SrNiSeO6 (P312), at 6 GPa by LDA (remark: doubtful) → static k value 10.3
chalcopyrite AgAlSe2 by PBEsol (remark: doubtful) → static k value 9.5
Cs3AsS3 (R3m) by r2SCAN+D4 → static k value 8.5
Mg3GeS4 (I-42m), on the lattice of Mg3GeSe4 by PBEsol → static k value 11.3